Simulation summary

- Hf2RuPd (space group Fm-3m): PBEsol V/N 17 Å³/atom
- tetragonal Ba4SbAs (space group P4/mmm): r2SCAN electronic density of states near the Fermi level (within about 0.2 eV) 0.595 states/eV per atom, direction-averaged Drude plasma frequency 2.334 eV, basal-plane Drude plasma energy ħω_p 2.299 eV, c-axis Drude plasma frequency 2.402 eV, direction-averaged resistivity scaling figure of merit (ρ_0λ) 39.16 10⁻¹⁶ Ω m², product of resistivity and electron mean free path in the ab plane 39.74 10⁻¹⁶ Ω m²